DFT results

Within TPSS, the neutral O vacancy in cubic cadmium peroxide (in the cadmium-rich limit, using a cell of 24 atoms) (remark: doubtful: it includes the strain energy of another functional's geometry) is found to have a formation energy of -0.53 eV.
Within r²SCAN, the neutral P vacancy in ZrCo4P2 in P42/mnm (28-atom supercell, elemental reference states) (remark: doubtful: it includes the strain energy of another functional's geometry) is found to have a formation energy of 3.47 eV.
Within r²SCAN, neutral antisite La on the Ru sublattice in LaNiRuGe2 in I-4m2 (25-atom supercell, elemental reference states) is found to have a formation energy of 2.08 eV.
Neutral antisite Mg on the Cu sublattice in Mg3Y2Cu in R-3m (24-atom supercell, elemental reference states) was studied in PET-OMAD-S (machine-learned potential), where its formation energy equals -0.07 eV.
Within PBEsol, the neutral H interstitial in Pd7Cu3 in C2/m (in the palladium-rich limit, using a cell of 30 atoms) is found to have a formation energy of -0.23 eV.
The neutral Ag vacancy (next to 3 Ag and 9 Au) in PdAu7Ag4 in P-1 (24-atom supercell, elemental reference states) was studied in SOGGA (remark: doubtful: it includes the strain energy of another functional's geometry), where its formation energy equals 1.28 eV.
Within r²SCAN, the neutral K vacancy (next to 2 F and 4 H) in K4H3F in I4/mmm (32-atom supercell, elemental reference states) is found to have a formation energy of 3.53 eV.
A neutral Sc vacancy (site 2 of 2) in YLuSc2O6 in R3 (40-atom cell, from the pure elements) was studied in PET-OMat-S (machine-learned potential), where its formation energy equals 12.83 eV.
Neutral antisite S on the Se sublattice (site 1 of 4) in Cd6SSe4Te in Cm (36-atom supercell, elemental reference states) was studied in PBEsol, where its formation energy equals -0.13 eV.
Neutral antisite vanadium on the Fe sublattice in V2FeGa in Ama2 (32-atom supercell, elemental reference states) was studied in HSE06 (remark: doubtful: it includes the strain energy of another functional's geometry), where its formation energy equals -1.49 eV.
A neutral Pt interstitial in RhPt2Zn4 in I4/mmm (28-atom cell, from the pure elements) was studied in r²SCAN-L (remark: doubtful: it includes the strain energy of another functional's geometry), where its formation energy equals -0.62 eV.
Neutral antisite Sn on the Ge sublattice (site 9 of 13) in ordered Sn0.125Ge0.8125Si0.0625 in P3m1 (48-atom supercell, elemental reference states) was studied in MACE-MPA-0 (machine-learned potential), where its formation energy equals 0.18 eV.
Within AM05, a neutral Ar interstitial in Sc3NiAl5 in P31m (27-atom cell, from the pure elements) (remark: doubtful: it includes the strain energy of another functional's geometry) is found to have a formation energy of 6.20 eV.
Within SevenNet-0 (machine-learned potential), the neutral Bi vacancy in Sc10Ga3Bi3 in P-62m (32-atom supercell, elemental reference states) is found to have a formation energy of 2.39 eV.
The neutral Ga vacancy (site 1 of 3) in La2IrAu3Ga4 in P-4m2 (30-atom supercell, elemental reference states) was studied in BEEF-vdW (remark: doubtful: it includes the strain energy of another functional's geometry), where its formation energy equals 0.90 eV.
Within LDA, a neutral Bi interstitial in Bi3Sb3Se2Te7 in P1 (30-atom cell, from the pure elements) (remark: doubtful: it includes the strain energy of another functional's geometry) is found to have a formation energy of 1.02 eV.
Neutral antisite Se on the Te sublattice (site 1 of 3) in Pb6SSe2Te3 in P3m1 (36-atom supercell, elemental reference states) was studied in WC (remark: doubtful: it includes the strain energy of another functional's geometry), where its formation energy equals -0.29 eV.
Within SOGGA, the neutral H interstitial in Zr5SnSb2 in C2/c (32-atom supercell, elemental reference states) (remark: doubtful: it includes the strain energy of another functional's geometry) is found to have a formation energy of -0.29 eV.
Within PBEsol, the neutral S vacancy (site 6 of 8) in ordered Cd0.375Hg0.25Zn0.375S in P3m1 (48-atom supercell, elemental reference states) is found to have a formation energy of 3.56 eV.
Within vdW-DF-cx, neutral antisite Mo on the Ti sublattice in TiMoSe4 in Cm (36-atom supercell, elemental reference states) (remark: doubtful: it includes the strain energy of another functional's geometry) is found to have a formation energy of 1.00 eV.
Within HSE06+D3(BJ), the neutral Sb vacancy in LaCu2Sb2S2O4 in I4/mmm (44-atom supercell, elemental reference states) (remark: doubtful: it includes the strain energy of another functional's geometry) is found to have a formation energy of 3.75 eV.
Within LDA, a neutral Hf self-interstitial in Hf2NbS3Te3 in P3m1 (36-atom supercell, elemental reference states) (remark: doubtful: it includes the strain energy of another functional's geometry) is found to have a formation energy of -2.04 eV.
Within AM05, the neutral C interstitial in SrZnSi in P63/mmc (24-atom supercell, elemental reference states) (remark: doubtful: it includes the strain energy of another functional's geometry) is found to have a formation energy of 2.45 eV.
Within r²SCAN, neutral antisite Li on the Re sublattice in Li2ReO3 in R-3c (48-atom supercell, elemental reference states) is found to have a formation energy of -3.65 eV.